Computed values

With LDA, we obtain for the (001) TeSe surface (P2₁2₁2₁) (16.8-Å-thick slab) (remark: doubtful: it includes the strain energy of another functional's geometry) a γ_surf of 0.2 J/m^2.